According to rVV10, a 2D sheet of GeBiSbTe4 [R3m, rhombohedral] (1 layer thick) (remark: doubtful) has an electron affinity of 4.4 eV.